Calculations on the nickel(II) metavanadate(001) surface (space group No. 15) (10.6 Å thin film) with DFT-PBEsol yield an electron affinity (EA) of 6.74 eV.
Measurements on CuI (F-43m) find an electron affinity of 3 eV. Calculations on a sheet of CuI (space group P-3m1) (2 layers) with HISS+SOC yield an electron affinity (EA) of 2.32 eV.
With DFT (r2SCAN), we obtain for the BaCuAs(110) surface (space group No. 109) (7.8 Å thin film) an electron affinity (EA) of 2.70 eV.
With N12-SX, we obtain for the cadmium polonide(110) surface (space group No. 216) (9.5 Å thin film) an electron affinity (EA) of 3.70 eV.
With HISS, we obtain for the YbZn2As2(11-20) surface (space group No. 164) (4.1 Å thin film) an electron affinity (EA) of 2.87 eV.
Calculations on the MgLaNO(100) surface (space group No. 29) (14.2 Å thin film) with vdW-DF3-opt1 yield an electron affinity (EA) of 2.13 eV.
Calculations on a two-dimensional crystal of Cu2CrS4 (space group No. 111) (3-layer) with HISS yield an electron affinity (EA) of 4.82 eV.
With r2SCAN+rVV10+SOC, we obtain for a two-dimensional crystal of Ge4SSe2Te (space group No. 6) (1-layer) an electron affinity (EA) of 3.31 eV.
With DFT-PBEsol, we obtain for the RbNa2Bi(010) surface (space group No. 59) (10.8 Å thin film) an electron affinity (EA) of 2.62 eV.
Calculations on the RbCo2Se2(101) surface (space group No. 139) (7.4 Å thin film) with hybrid DFT (HSE06) (remark: doubtful) yield an electron affinity (EA) of 3.25 eV.
With hybrid DFT (HSE06), we obtain for a two-dimensional crystal of LiCrBr4 (space group No. 10) (3-layer) an electron affinity (EA) of 4.98 eV.
With hybrid DFT (HSE06), we obtain for the RbGaP(010) surface (space group No. 12) (9.9 Å thin film) an electron affinity (EA) of 1.54 eV.
Calculations on the RbLi2BiCl6(11-20) surface (space group No. 148) (6.6 Å thin film) with hybrid DFT (HSE06) (remark: doubtful: the cells may differ in a second way, such as a distortion that only some of them made, so their differences needn't come from the stated change) yield an electron affinity (EA) of 3.11 eV.
As measured, AgCl (Fm-3m) has an electron affinity of 3 eV. With DFT (LDA), we obtain for the (001) surface of rock-salt AgCl (space group Fm-3m) (16.3 Å film) an electron affinity (EA) of 5.07 eV.
Calculations on the CaCu2O3(100) surface (space group No. 59) (8.1 Å thin film) with DFT (r2SCAN) yield an electron affinity (EA) of 3.84 eV.
Calculations on a sheet of HfPt2S6 (space group R-3) (1 layer) with r2SCAN+D3(BJ) yield an electron affinity (EA) of 4.68 eV.